First-principles data

(11-20) LaAuZnAs2 surface (P3m1), 6.5 Å thick film by DFT-HSE06 (remark: doubtful: it includes the strain energy of another functional's geometry) => surface energy per unit area 0.72 J m⁻²
(110) RhNi4Al5 surface (P4/mmm), 8.2 Å thick film by PET-OMAD-S (machine-learned potential) => surface energy per unit area 1.67 J m⁻²
(100) Cd2SnGeAs4 surface (I-42m), 5.9 Å thick film by PET-OMat-S (machine-learned potential) => surface energy per unit area 0.46 J m⁻²
(0001) Li2NiO2 surface (P-3m1), 14.8 Å thick film by LDA+U+SOC (remark: doubtful: it includes the strain energy of another functional's geometry) => surface energy per unit area 0.58 J m⁻²